Task: estimate the r2SCAN+rVV10 result for a Ge atom (bonded to 4 H) of intact adsorbed GeH4 on clean β-Si3N4(0001) surface (adsorption density 0.67 nm⁻²) (remark: the surface is metastable, as it has a lower form; at best metastable, as a reacted form is lower).
Answer: Ge-H bond length (min) 1.50 Å, length of the longest germanium–hydrogen bond 1.64 Å and z − z(top heavy atom of the adsorbate-free surface) 1.9 Å